First-principles data

1. In<sub>4</sub>SbSe<sub>3</sub> (#139), -1% biaxial strain in the (001) plane: PET-OMAD-S (machine-learned potential) energy relative to the unstrained cell 1.881 meV/atom, mean in-plane stress, positive in tension -1.230 GPa